zinc blende Zn0.67Mg0.33O doped with Ga on 8.33% of cation sites, charge-compensated by cation vacancies on 4.17% of cation sites, σ = 0, single SQS configuration, Zn26Mg16Ga4O48 by r2SCAN+rVV10 => mean Bader charge on Zn atoms 1.27 e, mean Bader charge on Mg atoms 1.73 e, mean Bader charge on Ga atoms 1.90 e, mean Bader charge on O atoms -1.42 e
zinc-blende Zn0.67Mg0.33O doped with 4.17% Li on the cation sublattice and compensated by 2.08% vacancies on the O sublattice, σ = 0, single SQS configuration, Zn30Mg16Li2O47 by r2SCAN+rVV10 => mean Bader charge on Zn atoms 1.26 e, mean Bader charge on Mg atoms 1.73 e, mean Bader charge on Li atoms 0.89 e, mean Bader charge on O atoms -1.43 e
calcium-doped wurtzite ZnS (4.17% of cation sites), σ = 0, single SQS configuration, Zn46Ca2S48 by r2SCAN+rVV10 => mean Bader charge on Zn atoms 0.97 e, mean Bader charge on Ca atoms 1.50 e, mean Bader charge on S atoms -0.99 e
rock salt Zn0.67Mg0.33O with Sc on 8.33% of the cation sites and compensating vacancies on 4.17% of the cation sites, stress-free, one quasi-random Zn26Mg16Sc4O48 cell by r2SCAN+rVV10 => mean Bader charge on Zn atoms 1.32 e, mean Bader charge on Mg atoms 1.75 e, mean Bader charge on Sc atoms 2.06 e, mean Bader charge on O atoms -1.47 e
zinc blende ZnO with Y on 12.5% of the cation sites and compensating vacancies on 6.25% of the cation sites, stress-free, one quasi-random Zn39Y6O48 cell by r2SCAN+rVV10 => mean Bader charge on Zn atoms 1.27 e, mean Bader charge on Y atoms 2.20 e, mean Bader charge on O atoms -1.31 e
rock salt ZnO with Li on 8.33% of the cation sites and B on 8.33% of the cation sites, stress-free, one quasi-random Zn40Li4B4O48 cell by r2SCAN+rVV10 => mean Bader charge on Zn atoms 1.33 e, mean Bader charge on B atoms 2.41 e, mean Bader charge on Li atoms 0.90 e, mean Bader charge on O atoms -1.39 e
wurtzite ZnO with Be on 8.33% of the cation sites, (0001) film at -3% biaxial strain, one quasi-random Zn44Be4O48 cell by r2SCAN+rVV10 => mean Bader charge on Zn atoms 1.28 e, mean Bader charge on O atoms -1.32 e
oxygen-deficient layered hexagonal ZnO (no buckling allowed) with Na at a cation fraction of 8.33% compensated by vacancies at 4.17% of the oxygen positions, σ = 0, single SQS configuration, Zn44Na4O46 by r2SCAN+rVV10 => mean Bader charge on Zn atoms 1.29 e, mean Bader charge on Na atoms 0.85 e, mean Bader charge on O atoms -1.31 e